Computed values

Crystal  Space group  System  Functional  Remark  Result
trigonal ordered Hf0.5Zr0.5C  P-3m1  point defect Zr_i^{0}, 36 atoms per supercell  r2SCAN-L  -  density of electronic states g(E) within roughly 0.4 eV on either side of the Fermi level 0.210 states/eV per atom
orthorhombic Sc3TiN4  Cmmm  point defect N_i^{0}, 32 atoms per supercell  HSE06  -  density of electronic states g(E) within roughly 0.4 eV on either side of the Fermi level 0.152 states/eV per atom
HfZn3Ga3  R-3m  Ni substituting for Zn, 16.7% Ni  HSEsol  -  density of electronic states g(E) within roughly 0.4 eV on either side of the Fermi level 0.357 states/eV per atom
hexagonal Na6FeS4  P63mc  point defect Sb_Fe, 1 in every 4 substituted  r2SCAN  doubtful: the run may have ended in a false, metastable or unconverged electronic or spin state  density of electronic states g(E) within roughly 0.4 eV on either side of the Fermi level 0.208 states/eV per atom; spin polarization P close to the Fermi level -92.64 %